Calculations on Cd₂MgS₂Se (I4̄m2) (+1.6% (001) biaxial strain) with r2SCAN0 yield a calculated direct band gap of 3.356 eV. With rVV10, we obtain for diphosphorus trisulfide (P₂S₃) (P2₁/c) (lattice parameters set to As₂S₃ values) a calculated direct band gap of 1.886 eV. Calculations on La₂SrS₂F₄ (I4/mmm) with GW (G₀W₀@HSE06) yield a calculated direct band gap of 3.720 eV. With PBEsol+D3, we obtain for rock-salt SrSe (Fm-3m) a calculated direct band gap of 2.720 eV. Measurements on it find a smallest direct gap of 4.47 eV (NaCl structure, 2 K, at X).